- interstitial H in amorphous In-Ga oxide (In:Ga = 1:2), mean over samples: HSE06 + transition-state theory with r²SCAN prefactors (remark: a learned potential made the glass; the activation energy is too high, to judge by measurements) diffusion activation energy of the defect (charge state +1, 100–400 °C) 1.34 eV
- interstitial H in amorphous In-Ga-Zn oxide (In:Ga:Zn = 10:1:1), 177-atom sample no. 5: HSE06 (relaxed in HSE06) + transition-state theory with r²SCAN prefactors (remark: a learned potential made the glass; the activation energy is too high, to judge by measurements) diffusion activation energy of the defect (charge state +1, 100–400 °C) 1.33 eV, log10 of the pre-exponential factor of the diffusion coefficient in cm²/s, q = +1, from 100 to 400 °C -1.2
- H_i in low-density a-InGaZnO4 (ρ = 5.24 g/cm³), 168-atom sample no. 7: r²SCAN + transition-state theory (remark: a learned potential made the glass; the activation energy is too high, to judge by measurements) diffusion activation energy of the defect (charge state +1, 100–400 °C) 1.29 eV, log10 of the pre-exponential factor of the diffusion coefficient in cm²/s, q = +1, from 100 to 400 °C -1.4
- V_O in amorphous In-Ga-Zn-O (In:Ga:Zn = 2:3:1 at. ratio), 174-atom sample no. 1: HSE06 (relaxed in HSE06) + transition-state theory with r²SCAN prefactors (remark: a learned potential made the glass; not checked against measurements) diffusion activation energy of the defect (charge state +2, 100–400 °C) 1.69 eV, log10 of the pre-exponential factor of the diffusion coefficient in cm²/s, q = +2, from 100 to 400 °C -0.9
- oxygen vacancy in amorphous Ga2O3, 180-atom sample no. 4: r²SCAN + transition-state theory (remark: a learned potential made the glass; not checked against measurements; corrected for the glass's own relaxation; a lower path may be missing) diffusion activation energy of the defect (charge state +2, 100–400 °C) 1.52 eV, log10 of the pre-exponential factor of the diffusion coefficient in cm²/s, q = +2, from 100 to 400 °C -2.1
- H interstitial in amorphous In2O3, 180-atom sample no. 7: r²SCAN + transition-state theory (remark: a learned potential made the glass; the activation energy is too high, to judge by measurements) diffusion activation energy of the defect (charge state +1, 100–400 °C) 1.51 eV, log10 of the pre-exponential factor of the diffusion coefficient in cm²/s, q = +1, from 100 to 400 °C -1.0
- interstitial H in amorphous In-Zn oxide (In:Zn = 1:2), 156-atom sample no. 5: HSE06 (relaxed in HSE06) + transition-state theory with r²SCAN prefactors (remark: a learned potential made the glass; the activation energy is too high, to judge by measurements) diffusion activation energy of the defect (charge state +1, 100–400 °C) 1.31 eV, log10 of the pre-exponential factor of the diffusion coefficient in cm²/s, q = +1, from 100 to 400 °C -0.5
- O-site vacancy in 1:5 Ga:Zn amorphous oxide (cation atomic ratio), 150-atom sample no. 6: HSE06 (relaxed in HSE06) + transition-state theory with r²SCAN prefactors (remark: a learned potential made the glass; not checked against measurements; corrected for the glass's own relaxation) diffusion activation energy of the defect (charge state +2, 100–400 °C) 1.26 eV, log10 of the pre-exponential factor of the diffusion coefficient in cm²/s, q = +2, from 100 to 400 °C -1.6